DFT results

In-Zn-O in the amorphous phase (In:Zn at. ratio 2:1), In atom (bonded to 6 O at 2.14 to 2.26 Å), pristine, quenched model 4
functional: LAK on r²SCAN geometries
remark: such values missed their lab check, which had only other elements; a learned potential made the glass
C_Q(¹¹⁵In): 113 MHz

In-Ga-O in the amorphous phase (In:Ga at. ratio 2:1), In atom (bonded to 6 O; 3.34 Å from the defect) at an O vacancy (charge 0; the missing O was bonded to 3 In; nearest metals In at 1.6 Å, In at 1.9 Å, In at 2.3 Å, In at 3.3 Å and In at 3.5 Å)
functional: HSE06 on r²SCAN geometries
remark: such values missed their lab check, which had only other elements; a learned potential made the glass
C_Q(¹¹⁵In): 232 MHz

non-crystalline In2O3, In atom (bonded to 5 O; 3.56 Å from the defect) at an O vacancy (charge +2; the missing O was bonded to 4 In; nearest metals In at 2.5 Å, In at 2.5 Å, In at 2.5 Å, In at 2.7 Å and In at 3.5 Å)
functional: r²SCAN
remark: such values missed their lab check, which had only other elements; a learned potential made the glass
C_Q(¹¹⁵In): 245 MHz
electric field gradient asymmetry parameter: 0.07

In-Zn-O in the amorphous phase (In:Zn at. ratio 5:1), In atom (bonded to 6 O; 3.73 Å from the defect) at an O vacancy holding two H (charge +2; as one H on metal and a hydroxyl; the missing O was bonded to 2 In and 1 Zn; nearest metals Zn at 1.8 Å, In at 2.2 Å, In at 2.5 Å, In at 3.4 Å and In at 3.4 Å)
functional: LAK on r²SCAN geometries
remark: such values missed their lab check, which had only other elements; a learned potential made the glass; the sign means little, as η is near 1
C_Q(¹¹⁵In): 168 MHz